{"formula": "BiCaFeO5", "sg": "P2_1/c", "xc": "r2SCAN+U", "electron occupation of the 2p subshell per oxygen atom": 5.1, "O 2p-band center vs. VBM (occupied states) [eV]": -2.29}